* C8H16Au2N8Ni (C2/m): r2SCAN+rVV10 shifted to the HSE06 gap refractive index in the long-wavelength limit 1.82, ε∞ 3.32, optical constant n at 589 nm 1.89, long-wavelength refractive-index anisotropy 0.129, optical birefringence at 589 nm 0.194, lowest photon energy with direct absorption coefficient α_dir ≥ 1 μm⁻¹ 3.17 eV
* Rb₃La₃PuO₈ (R-3m): r2SCAN shifted to the HSE06 gap refractive index in the long-wavelength limit 1.79, ε∞ 3.20, optical constant n at 589 nm 1.82, long-wavelength refractive-index anisotropy 0.120, optical birefringence at 589 nm 0.132, constringence 38
* scandium orthovanadate (P2/c): r2SCAN shifted to the HSE06 gap refractive index in the long-wavelength limit 2.41, ε∞ 5.79, optical constant n at 589 nm 2.52, long-wavelength refractive-index anisotropy 0.217, optical birefringence at 589 nm 0.250, constringence 17
* Cs₂TcOBr₅ (I4mm): r2SCAN+rVV10 shifted to the HSE06 gap refractive index in the long-wavelength limit 1.94, ε∞ 3.77, optical constant n at 589 nm 2.07, long-wavelength refractive-index anisotropy 0.009, optical birefringence at 589 nm 0.007, lowest photon energy with direct absorption coefficient α_dir ≥ 1 μm⁻¹ 2.71 eV
* Mn₂TeO₆ (Pbcm): r2SCAN+U shifted to the HSE06 gap refractive index in the long-wavelength limit 2.47, ε∞ 6.09, optical constant n at 589 nm 3.21, long-wavelength refractive-index anisotropy 0.087, optical birefringence at 589 nm 0.232, lowest photon energy with direct absorption coefficient α_dir ≥ 1 μm⁻¹ 1.97 eV
* Ba₂Ag₂USe₅ (C2/m): r2SCAN+rVV10 shifted to the HSE06 gap refractive index in the long-wavelength limit 2.48, ε∞ 6.17, optical constant n at 589 nm 2.70, long-wavelength refractive-index anisotropy 0.069, optical birefringence at 589 nm 0.120, lowest photon energy with direct absorption coefficient α_dir ≥ 1 μm⁻¹ 2.23 eV
* Y₄NiCr₃O₁₂ (P-1): r2SCAN+U shifted to the HSE06 gap refractive index in the long-wavelength limit 2.24, ε∞ 5.01, optical constant n at 589 nm 2.17, long-wavelength refractive-index anisotropy 0.189, optical birefringence at 589 nm 0.384, lowest photon energy with direct absorption coefficient α_dir ≥ 1 μm⁻¹ 1.59 eV
* Ca₂TiGeO₆ (P4/mmm): r2SCAN shifted to the HSE06 gap refractive index in the long-wavelength limit 2.06, ε∞ 4.23, optical constant n at 589 nm 2.11, long-wavelength refractive-index anisotropy 0.004, optical birefringence at 589 nm 0.004, constringence 29
* Bi2AlSe2BrCl4 (P-1): r2SCAN+rVV10 shifted to the HSE06 gap refractive index in the long-wavelength limit 2.48, ε∞ 6.17, optical constant n at 589 nm 2.75, long-wavelength refractive-index anisotropy 0.258, optical birefringence at 589 nm 0.428, lowest photon energy with direct absorption coefficient α_dir ≥ 1 μm⁻¹ 2.34 eV
* C₂₃H₁₈Ag₂N₁₂ (P1): r2SCAN+rVV10 shifted to the HSE06 gap refractive index in the long-wavelength limit 1.75, ε∞ 3.06, optical constant n at 589 nm 1.79, long-wavelength refractive-index anisotropy 0.283, optical birefringence at 589 nm 0.315, constringence 23
* La5Gd3O12 (P1): r2SCAN shifted to the HSE06 gap refractive index in the long-wavelength limit 1.95, ε∞ 3.81, optical constant n at 589 nm 1.99, long-wavelength refractive-index anisotropy 0.003, optical birefringence at 589 nm 0.004, constringence 38
* Ca(SH)Cl (C2/m): r2SCAN+rVV10 shifted to the HSE06 gap refractive index in the long-wavelength limit 1.74, ε∞ 3.02, optical constant n at 589 nm 1.77, long-wavelength refractive-index anisotropy 0.010, optical birefringence at 589 nm 0.014, constringence 34
* C15H12CoN6O3 (P-1): r2SCAN+rVV10 shifted to the HSE06 gap refractive index in the long-wavelength limit 1.72, ε∞ 2.97, optical constant n at 589 nm 1.76, long-wavelength refractive-index anisotropy 0.383, optical birefringence at 589 nm 0.427, constringence 22
* Na₃V(SO₄)₃ (P-1): r2SCAN+U shifted to the HSE06 gap refractive index in the long-wavelength limit 1.61, ε∞ 2.60, optical constant n at 589 nm 1.63, long-wavelength refractive-index anisotropy 0.021, optical birefringence at 589 nm 0.030, constringence 39
* CuAuF₄ (P-1): r2SCAN shifted to the HSE06 gap refractive index in the long-wavelength limit 1.90, ε∞ 3.62, optical constant n at 589 nm 2.04, long-wavelength refractive-index anisotropy 0.336, optical birefringence at 589 nm 0.453, constringence 6.1
* KGdSiTe₄ (P2₁): r2SCAN+rVV10 shifted to the HSE06 gap refractive index in the long-wavelength limit 2.66, ε∞ 7.08, optical constant n at 589 nm 3.09, long-wavelength refractive-index anisotropy 0.204, optical birefringence at 589 nm 0.415, lowest photon energy with direct absorption coefficient α_dir ≥ 1 μm⁻¹ 2.01 eV
* La₂CdCoO₆ (R-3): r2SCAN+U shifted to the HSE06 gap refractive index in the long-wavelength limit 2.46, ε∞ 6.05, optical constant n at 589 nm 2.70, long-wavelength refractive-index anisotropy 0.051, optical birefringence at 589 nm 0.052, constringence 5.8
* K₃Nd₂ErO₆ (C2/m): r2SCAN shifted to the HSE06 gap refractive index in the long-wavelength limit 1.83, ε∞ 3.34, optical constant n at 589 nm 1.86, long-wavelength refractive-index anisotropy 0.085, optical birefringence at 589 nm 0.092, constringence 38
* Na₂Cu₂Si₄O₁₁·2H₂O (P-1): r2SCAN shifted to the HSE06 gap refractive index in the long-wavelength limit 1.58, ε∞ 2.49, optical constant n at 589 nm 1.59, long-wavelength refractive-index anisotropy 0.062, optical birefringence at 589 nm 0.073, constringence 50
* Fr₂YInBr₆ (Fm-3m): r2SCAN+rVV10 shifted to the HSE06 gap refractive index in the long-wavelength limit 1.88, ε∞ 3.52, optical constant n at 589 nm 1.94, constringence 17, lowest photon energy with direct absorption coefficient α_dir ≥ 1 μm⁻¹ 3.59 eV, computed energy difference ΔE (absorption onset minus band gap) 0.09 eV
* NaCrU₂O₈ (Cmmm): r2SCAN+U shifted to the HSE06 gap refractive index in the long-wavelength limit 2.20, ε∞ 4.85, optical constant n at 589 nm 2.29, long-wavelength refractive-index anisotropy 0.286, optical birefringence at 589 nm 0.331, constringence 17
* C16H20MnN2O18 (P-1): r2SCAN+U+rVV10 shifted to the HSE06 gap refractive index in the long-wavelength limit 1.74, ε∞ 3.03, optical constant n at 589 nm 1.87, long-wavelength refractive-index anisotropy 0.313, optical birefringence at 589 nm 0.514, lowest photon energy with direct absorption coefficient α_dir ≥ 1 μm⁻¹ 2.07 eV
* C9H14Cl6N2O4 (P21): r2SCAN+rVV10 shifted to the HSE06 gap refractive index in the long-wavelength limit 1.65, ε∞ 2.72, optical constant n at 589 nm 1.67, long-wavelength refractive-index anisotropy 0.086, optical birefringence at 589 nm 0.091, constringence 54
* Na₄PdGeO₆ (C2): r2SCAN shifted to the HSE06 gap refractive index in the long-wavelength limit 2.10, ε∞ 4.41, optical constant n at 589 nm 2.22, long-wavelength refractive-index anisotropy 0.220, optical birefringence at 589 nm 0.278, constringence 12